[r²SCAN] CaSnS2 (P4/nmm): formation energy = -1.43 eV per atom
[r²SCAN] Hf3Au5 (P4/mmm): formation energy = -0.57 eV per atom
[GGA-PBEsol] LaY3Zr4O14 (R-3m): formation energy = -3.60 eV per atom
[HSE] PdSnTe4 (P2_1/c) (remark: doubtful: it includes the strain energy of another functional's geometry): formation energy = -0.19 eV per atom
[OFR2] K3In2Br5 (I4/mmm) (remark: doubtful: it includes the strain energy of another functional's geometry): formation energy = -1.47 eV per atom
[r²SCAN] Zr2Nb2Fe4As3P (Pm): formation energy = -0.59 eV per atom
[GGA-PBEsol] CsCaAt3 (Cmcm): formation energy = -1.56 eV per atom
[BEEF-vdW] LaCoNiP2 (I-4m2) (remark: doubtful: it includes the strain energy of another functional's geometry): formation energy = -0.94 eV per atom
[PET-OMAD-S (machine-learned potential)] V2In (I4/mmm): formation energy = 0.05 eV per atom
[HSE] Rh2NiAl (Fm-3m) (remark: doubtful: it includes the strain energy of another functional's geometry): formation energy = -0.78 eV per atom
[r²SCAN] CaSnZnCdO4 (Pm): formation energy = -1.78 eV per atom
[HSE] CsRbAg2S6 (C2): formation energy = -0.48 eV per atom
[PET-OMat-S (machine-learned potential)] NiRu2Cu2Al5 (Cm): formation energy = -0.35 eV per atom
[MACE-MPA-0 (machine-learned potential)] Ca2ZrO4 (Pbam): formation energy = -3.32 eV per atom
[r²SCAN] TaMn2Cr3 (Amm2): formation energy = 0.27 eV per atom
[PBEsol+D3] InAlS2Se (Cmc2_1) (remark: doubtful: it includes the strain energy of another functional's geometry): formation energy = -0.83 eV per atom
[rev-vdW-DF2] TaWS3Se (Pm) (remark: doubtful: it includes the strain energy of another functional's geometry): formation energy = -1.02 eV per atom
[r²SCAN] Ir3Cu2 (R-3m): formation energy = 0.08 eV per atom
[SG4] In4TeSe2S (P2/m) (remark: doubtful: it includes the strain energy of another functional's geometry): formation energy = -0.38 eV per atom
[GGA-PBEsol] Ca2BiSbO6 (R-3): formation energy = -2.11 eV per atom
[HSE06+D3(BJ)] Hf2VSnSe8 (P2/m), freestanding sheet, 1-layer (remark: not the ground state; doubtful: it includes the strain energy of another functional's geometry): formation energy = -0.88 eV per atom
[PET-OMat-S (machine-learned potential)] ZrIrNiAl (F-43m): formation energy = -0.75 eV per atom
[optB88-vdW] Ti3MoZn2 (Cmmm) (remark: doubtful: it includes the strain energy of another functional's geometry): formation energy = -0.21 eV per atom
[r2SCAN+rVV10] Co4Ni (I4/m): formation energy = -0.01 eV per atom